First-principles data

BaAg2BSe4 in I-42m was studied in HSE, where its electronic density of states near the Fermi level (within about 0.2 eV) equals 0.350 states/eV per atom.
The (110) surface of ScAuZnAl in F-43m (6.8 Å film) was studied in r²SCAN, where its electronic density of states near the Fermi level (within about 0.2 eV) equals 0.542 states/eV per atom.
Sc2ZrAl6 (10-10) in P6/mmm (19.9 Å film) was studied in SG4, where its electronic density of states near the Fermi level (within about 0.2 eV) equals 0.443 states/eV per atom.
Within r²SCAN, RuCoNi in Pmm2 is found to have an electronic density of states near the Fermi level (within about 0.2 eV) of 1.022 states/eV per atom, a spin polarization near EF of -35.38 % and a maximum site-projected spin moment of 1.964 μ_B.
Pt2AgCu4 (11-20) in R3m (6.7 Å film) was studied in r²SCAN, where its electronic density of states near the Fermi level (within about 0.2 eV) equals 0.479 states/eV per atom.
Within r²SCAN, the (10-10) surface of CaZnIn in P-62m (6.3 Å film) (remark: doubtful) is found to have an electronic density of states near the Fermi level (within about 0.2 eV) of 0.799 states/eV per atom.
The (100) surface of Ti4CrGa3 in I4/mmm (10.7 Å film) was studied in SOGGA, where its electronic density of states near the Fermi level (within about 0.2 eV) equals 0.841 states/eV per atom.
Within vdW-DF3-opt2, BaSc2S3 (11-20) in P-3m1 (5.7 Å film) is found to have an electronic density of states near the Fermi level (within about 0.2 eV) of 0.532 states/eV per atom.
LiBa2RuO6 (110) in Fm-3m (8.5 Å film) was studied in optB88-vdW, where its electronic density of states near the Fermi level (within about 0.2 eV) equals 0.504 states/eV per atom, its spin polarization near EF equals 49.80 % and its maximum site-projected spin moment equals 0.908 μ_B.
The (110) surface of MgZrRuRh in F-43m (8.9 Å film) was studied in r²SCAN+D3(BJ)-ATM, where its electronic density of states near the Fermi level (within about 0.2 eV) equals 0.690 states/eV per atom.
Pt2Ag3 (101) in I4/mmm (8.3 Å film) was studied in r²SCAN+SOC, where its electronic density of states near the Fermi level (within about 0.2 eV) equals 0.527 states/eV per atom.
Within HSE03, a (001)-cut slab of CoNi2 (about 10 Å thick) is found to have an electronic density of states near the Fermi level (within about 0.2 eV) of 0.319 states/eV per atom and a maximum site-projected spin moment of 2.174 μ_B.
Within r²SCAN, L21 TiMn2Ge (remark: doubtful) is found to have an electronic density of states near the Fermi level (within about 0.2 eV) of 0.622 states/eV per atom, a ⟨vF⟩ of 2.948 10⁵ m/s, a spin polarization near EF of 21.66 % and a maximum site-projected spin moment of 2.615 μ_B.
Within DFT-LDA, a (100)-cut slab of SrAg5In (about 7 Å thick, with Li for the outermost Ag) is found to have an electronic density of states near the Fermi level (within about 0.2 eV) of 0.479 states/eV per atom.
Ta4CoP (101) in P4/mcc (3.8 Å film) was studied in HSE, where its electronic density of states near the Fermi level (within about 0.2 eV) equals 0.584 states/eV per atom.
ZrAgZn2 (110) in Fm-3m (11.3 Å film) was studied in r²SCAN, where its electronic density of states near the Fermi level (within about 0.2 eV) equals 0.523 states/eV per atom.